Calculated properties

* Hf3Rh4In [R-3m], neutral Rh vacancy (8-fold site), 32-atom cell: DFT-r2SCAN avg. 1NN radial relaxation around the defect (+ outward, − inward) -0.032 Å, largest displacement magnitude among host-lattice atoms 0.056 Å